Calculated properties

compound	space group	case	theory	result
Ga1 Pt1 Ti4	I422	-	DFT (LDA)	average DOS within approximately ±0.2 eV of the Fermi level 1.366 states/eV per atom
Hg7Ag2	P-31m	-	rSCAN	average DOS within approximately ±0.2 eV of the Fermi level 0.309 states/eV per atom
Sc2FeCo3	R-3m	-	hybrid DFT (HSE06)	average DOS within approximately ±0.2 eV of the Fermi level 0.339 states/eV per atom; DOS spin polarization near EF -32.23 %; maximum site-projected spin moment 2.852 Bohr magnetons
Ba2 Lu1 O6 W1	P4/mmm	uniaxially strained by +2% along [100]	DFT (r2SCAN)	average DOS within approximately ±0.2 eV of the Fermi level 0.211 states/eV per atom; strain energy 3.386 meV per atom; σ (uniaxial, tension positive) 4.182 GPa
Au1 Cu1 P2 Sr2	P-6m2	-	DFT-PBEsol	average DOS within approximately ±0.2 eV of the Fermi level 0.188 states/eV per atom; Voigt–Reuss–Hill shear modulus 42.95 GPa; Young's modulus E in the Hill approximation 107.8 GPa; elastic stiffness coefficient c11 158.8 GPa; elastic stiffness coefficient c12 56.75 GPa; elastic stiffness coefficient c13 40.95 GPa
Ga3 Rh4 Zr1	R-3m	-	vdW-DF-cx	average DOS within approximately ±0.2 eV of the Fermi level 0.572 states/eV per atom
C4 Ti1 V5	P4/m	-	BLYP	average DOS within approximately ±0.2 eV of the Fermi level 0.542 states/eV per atom
Ti8 W1	I4/mmm	lattice parameters set to V8W values	rev-vdW-DF2	average DOS within approximately ±0.2 eV of the Fermi level 1.445 states/eV per atom